Simulation summary

r2SCAN-D4/SMD//B3LYP-D4 predicts that Y-O bond breaking by H₃PO₄(aq) in Y₂O₃ modeled as an YF₂(H₂O)-OY(OH)₂(H₂O) cluster (3 additional explicit waters, etchant concentration 1 mol/L, via initial coordination of the entering group to the metal) (remark: this method missed its lab check; the change with temperature is unreliable; rough, as its top isn't a saddle; the metal has fewer neighbors than in many solids, so may react far more easily than its film; the metal may hold too few waters; ωB97M-V's barriers on metals are below measured ones; forms with a further bridge, which can be much lower, were left out) has a log10 of the Eyring rate per bond in s⁻¹ (80 °C, 1 mol/L of etchant) of 7.6 and a log10 of the Eyring rate per bond in s⁻¹ (160 °C, 1 mol/L of etchant) of 8.3. PBEsol ΔSCF on r2SCAN+rVV10 geometries predicts that a Ta atom (bonded to 4 N, and to Ir of the surface) of intact adsorbed Ta(NtBu)(NEt2)3 on clean Ir(111) (areal coverage of 0.63 per square nanometer) (remark: its lab check passed, but had no case like this; its calibration, in a metal, may not carry over; less sure for a transition metal in a compound) has a core-level Ta 4f7/2 binding energy (from the Fermi level, calibrated to one measured line) of 23.59 eV. r2SCAN+rVV10 with HSE06 band edges + a polaron self-interaction correction gives yttrium replacing cadmium (Y(Cd)) in ordered Mg₀.₇₅Cd₀.₂₅Te in P-43m (ordered alloy, at the chemical-potential limit that minimizes the defect formation energy, μ_Y = -2.67 eV and μ_Cd = 0 eV referenced to the elements) (remark: not checked against measurements) a formation energy with Fermi level at valence band top (charge 0) of 2.18 eV. PBEsol on rescaled r2SCAN geometries predicts that a freestanding 1.06-nm-diameter nanowire oriented along the [100] direction of Os₂Al₃ in I4/mmm (modeled as a periodic Al₁₂Os₈ cell of 20 atoms) (remark: functionals differ widely on its moments) has a largest atomic magnetic moment of 0.34 μB, a lowest atomic magnetic moment (negative if opposed to the largest) of 0.00 μB and a net sum of the atomic magnetic moments (per 20-atom cell) of 0.59 μB.